DFT results

amorphous InGaZnO$_4$, O atom (bonded to 2 Ga and 1 Zn; 3.80 Å from the defect) at interstitial H (charge +1; as a hydroxyl; nearest metals Zn at 2.2 Å, In at 2.5 Å, In at 2.6 Å, Ga at 2.6 Å and In at 2.7 Å); r²SCAN (remark: not checked against measurements; a learned potential made the glass; without the cell's charged background, about 0.2 eV higher per unit of positive charge; with the core hole its sign may differ); initial-state O 1s binding-energy shift (relative to its element's mean in the defect-free film): 0.49 eV; initial-state O 1s binding-energy shift (relative to the same atom without the defect): 0.28 eV